DFT results

m-HfO₂, complex formed by the copper interstitial and indium substituting for hafnium (Cuᵢ–In_Hf), global-minimum configuration found for each charge state
functional: DD-r2SCAN
remark: the supercell may bias an open shell's anisotropy; not checked against measurements
slope of the formation energy with tensile biaxial strain in the (001) plane (charge +1, Fermi level at the valence band top): -148 meV/%
slope of the formation energy with tensile strain under uniaxial stress along [100] (charge +1, Fermi level at the valence band top): -69 meV/%